First-principles data

Si0.5Ge0.5(100) (2×1) reconstruction with one F on each atom of the dimers, etch step (*Ge)2(*GeF)SiF + F2(g) → (*Ge)2SiF2 + *GeF2 (F2 breaking the Si-Ge dimer bond), at a site where one Si atom starts bonded to F at 1.59, Ge at 2.38, Ge at 2.39, Ge at 2.46 Å, 1.22 nm² cell / r²SCAN+rVV10 (remark: one random arrangement of the alloy) / d_Si-F (new bond, product) 1.58 Å / d_Ge-F (new bond, product) 1.72 Å
single-silanol-terminated (101) surface of α-cristobalite SiO2 with a hydroxyl density of 4.9 nm⁻², etch step (*O)3SiCl + HF(g) + H2O(g) → (*O)3SiF + HCl(g) + H2O(g) (HF replacing Cl, with H2O as the proton's relay), 1.63 nm² cell / r²SCAN+rVV10 / equilibrium length of the product's new Si-F bond 1.57 Å